Calculated properties

crystal  system  functional  remark  min. d(H–Ru), adsorbate H to surface Ru [Å]
H2 on Ru(0001) precovered with 0.25 ML O in hcp sites, (2×2) cell  molecular adsorption, coverage 0.99 nm⁻²  vdW-DF2  partly dissociated, with a bond stretched by over 18%  1.94